Experiment gives unstrained SiO2 (amorphous) a refractive index of 1.46 (infrared). Experiment gives unstrained SiO2 (α-quartz, P3121) an exciton binding energy of 0.6 eV (single crystal, approximate, absorption edge minus first exciton peak).
Q: What does HSE06+BSE give for beta-cristobalite SiO2 [I-42d] (+3.6% shear strain between [110] and [001])?
A: The binding energy of the lowest zero-momentum exciton is 1.335 eV and the real part of the complex refractive index at 589 nm with excitonic effects is 1.546.

Task: estimate the HSE06+BSE result for SrLi2O2 [P-3m1].
Answer: binding energy of the lowest zero-momentum exciton 0.624 eV, E_opt (first bright exciton) 5.392 eV and real part of the complex refractive index at 589 nm with excitonic effects 1.952

Q: What does HSE06+BSE give for ordered Mg0.75Zn0.25O [I-42m]?
A: The binding energy of the lowest zero-momentum exciton is 0.529 eV, the E_opt (first bright exciton) is 3.842 eV and the real part of the complex refractive index at 589 nm with excitonic effects is 1.845.

Task: estimate the HSE06+BSE result for anatase HfO2 (under 12 GPa pressure).
Answer: binding energy of the lowest zero-momentum exciton 0.551 eV

Q: What does HSE06+BSE give for BaCdW2O8 [I-4m2]?
A: The binding energy of the lowest zero-momentum exciton is 0.948 eV, the E_opt (first bright exciton) is 3.810 eV and the real part of the complex refractive index at 589 nm with excitonic effects is 1.942.

Q: What does HSE06+BSE give for RbLiCl2 [P4/nmm]?
A: The binding energy of the lowest zero-momentum exciton is 0.893 eV, the E_opt (first bright exciton) is 5.568 eV and the real part of the complex refractive index at 589 nm with excitonic effects is 1.746.

Task: estimate the HSE06+BSE result for ordered Hf0.25Ti0.75O2 [Pm].
Answer: binding energy of the lowest zero-momentum exciton 1.071 eV, E_opt (first bright exciton) 3.762 eV and real part of the complex refractive index at 589 nm with excitonic effects 2.033

Task: estimate the G0W0+BSE result for V2CdCaO7 [C2].
Answer: binding energy of the lowest zero-momentum exciton 1.755 eV, E_opt (first bright exciton) 3.751 eV and real part of the complex refractive index at 589 nm with excitonic effects 2.001

Task: estimate the HSE06+BSE result for BeCN2 [I-4m2] (under uniaxial strain of -1% in the [001] direction).
Answer: binding energy of the lowest zero-momentum exciton 1.255 eV and real part of the complex refractive index at 589 nm with excitonic effects 2.034

Q: What does HSE06+BSE give for CaHfN2 [I-42d]?
A: The binding energy of the lowest zero-momentum exciton is 0.424 eV, the E_opt (first bright exciton) is 3.257 eV and the real part of the complex refractive index at 589 nm with excitonic effects is 2.546.

Q: What does HSE06+BSE give for La2CN2O2 [P-3m1] (remark: doubtful)?
A: The binding energy of the lowest zero-momentum exciton is 0.926 eV and the real part of the complex refractive index at 589 nm with excitonic effects is 2.050.

Task: estimate the HSE06+BSE result for TiCdLi2O4 [I-4].
Answer: binding energy of the lowest zero-momentum exciton 0.608 eV, E_opt (first bright exciton) 4.609 eV and real part of the complex refractive index at 589 nm with excitonic effects 2.026

Q: What does HSE06+BSE give for BS [P-3m1]?
A: The binding energy of the lowest zero-momentum exciton is 0.402 eV, the E_opt (first bright exciton) is 3.917 eV and the real part of the complex refractive index at 589 nm with excitonic effects is 2.608.

Q: What does HSE06+BSE give for ordered Ba0.5Ca0.5Te [P6_3/mmc]?
A: The binding energy of the lowest zero-momentum exciton is 0.362 eV.

Task: estimate the HSE06+BSE result for hexagonal LiO.
Answer: binding energy of the lowest zero-momentum exciton 2.556 eV and E_opt (first bright exciton) 3.739 eV

In the lab, unstrained BN (hexagonal, P63/mmc) shows an exciton binding energy of 130 meV. In the lab, unstrained BN (zincblende, F-43m) shows a refractive index of 2.1.
Q: What does HSE06+BSE give for BN [P-6m2] (under uniaxial strain of -1.5% in the [1-100] direction)?
A: The binding energy of the lowest zero-momentum exciton is 0.683 eV, the E_opt (first bright exciton) is 5.150 eV and the real part of the complex refractive index at 589 nm with excitonic effects is 2.175.